{"compound": "tetragonal Ruddlesden-Popper Hf2Sr3O7", "space_group": "I4/mmm, No. 139", "method": "DFT (PBEsol)", "mean atomic volume [Å³/atom]": 14.5}